DFT results

When Na2Be2Ni7ScAl12O36 [Pm] is calculated with r2SCAN, the heat of formation is -2.4 eV per atom. When HfVZn2 [Pmn21] is calculated with r2SCAN, the volumetric mass density is 9.46 g/cc, the energy relative to competing phases is 2 meV/atom, the cohesion energy is 3.71 eV per atom and the Fermi-level density of states is 0.51 per eV per atom. When CdAlSbSe [Pca21] is calculated with r2SCAN+rVV10, the average volume per atom is 29 A^3/atom. When AlO5ScTi [P2_1/c] is calculated with PET-MAD, harmonic, on a structure that the potential relaxed and DFT didn't, the lowest Γ-point optical phonon frequency from a machine-learned potential (negative if imaginary) is 140 1/cm, the highest Γ-point phonon frequency without LO-TO splitting (machine-learning potential) is 823 1/cm, the lowest phonon frequency at cell-doubling wavevectors from a machine-learning potential (negative if imaginary) is 82 1/cm, the MLIP minimum phonon frequency ω_min (negative if imaginary, otherwise 0) is 0 1/cm, the upper limit of the phonon spectrum predicted by an ML potential is 895 1/cm and the mean phonon frequency ⟨ω⟩ (MLIP) is 411 1/cm.